DFT results

Formula	Space group	Method	Heat of formation [eV atom⁻¹]	measured
TlWSbO6	Ima2, #46	r²SCAN	-1.83	-
KNaNb2O6	R3	r²SCAN	-2.75	-
NiCr2Se2S2	C2/m, #12	r2SCAN+rVV10	-0.80	-
InHf2SbTe2	P-4m2, #115	r2SCAN+rVV10	-0.65	-
Th2AsO5F	P-1	r2SCAN+D4	-3.42	-
SbOCl (antimony oxychloride)	P4/nmm, #129	r²SCAN	-1.23	SbOCl (P21/c): formation enthalpy = -374 kJ/mol (298.15 K)
AgBi3O4I2	Amm2, #38	HSE	-0.89	-
SnCl2F2 (tin dichloride difluoride)	Cmce, #64	rev-vdW-DF2	-1.79	-
Sc2RhO2	I4/mmm, #139	GGA-PBEsol	-2.19	-
Ti2SiH	I4/mcm, #140	r²SCAN	-0.76	-
Rb2H(OH)	Cm, #8	r2SCAN+rVV10	-0.96	-
RbKNa	Imma, #74	r2SCAN+rVV10	0.02	-
CaZnAsH	P4/nmm, #129	r²SCAN	-0.75	-
Na2CeSe3	Cmmm, #65	r2SCAN+rVV10	-1.59	-
ZnB28N28	P321, #150	r2SCAN+D4	-1.34	-
NiGaSb	F-43m, #216	r²SCAN	-0.23	-
NaGaCl4 (sodium tetrachlorogallate)	I-42m, #121	r2SCAN+rVV10	-1.67	-
AgAu3Bi2	R-3m, #166	r²SCAN	0.02	-
ZrIBr	P-6m2, #187	r2SCAN+rVV10	-1.24	-
TlPbTeBr	Cmcm, #63	r2SCAN+rVV10	-0.71	-
Cs2ZrSCl4	P4/mmm, #123	r²SCAN	-2.20	-
Li2CaRh	Fm-3m	r²SCAN	-0.06	-
BaGe2F	P4/nmm, #129	r2SCAN+rVV10	-1.78	-
Pd2FeSn	Fm-3m, #225	r²SCAN	-0.27	-
BaIrAs	P6_3/mmc, #194	r2SCAN+rVV10	-0.75	-
Os2TiSi	Fm-3m	r²SCAN	-0.70	-
CsSn2O3F3	F-43m	HSE	-2.14	-
BeNH	Pmn21	r²SCAN	-0.80	-
Sc2TcAg2	I4/mmm, #139	GGA-PBEsol	-0.28	-
maslovite (BiPtTe)	-	r²SCAN	-0.36	-
RaHBr	P4/nmm, #129	r²SCAN	-1.60	-
KSe (dipotassium diselenide)	Immm, #71	r2SCAN+rVV10	-1.08	-